{"compound": "the reaction SiH3CH3* → CH3* + SiH3* on Si-terminated tetragonal MoSi2(112) precovered with 12.1 O per nm²", "system": "1.24 nm² cell", "method": "r²SCAN+rVV10//rev-vdW-DF2", "remark": "the same calculation in rev-vdW-DF2 missed its lab check on clean surfaces' barriers; the surface itself rearranges; the layer has a lower arrangement that the search missed; may include a further rebuilding of the surface; only an estimate, as no saddle converged", "reaction barrier measured from the adsorbed reactant [eV]": 1.08}